Within r2SCAN+rVV10, orthorhombic Ba₂SnTeSe₅ in Cmc2₁ is found to have a mean net atomic charge of Ba from Bader analysis of 1.48 e, a mean net atomic charge of Sn from Bader analysis of 1.07 e, a mean net atomic charge of Te from Bader analysis of 0.51 e and a mean net atomic charge of Se from Bader analysis of -0.91 e.
alpha-hydrogen iodate was studied in r2SCAN+rVV10, where its mean net atomic charge of H from Bader analysis equals 0.65 e, its mean net atomic charge of I from Bader analysis equals 2.75 e and its mean net atomic charge of O from Bader analysis equals -1.13 e.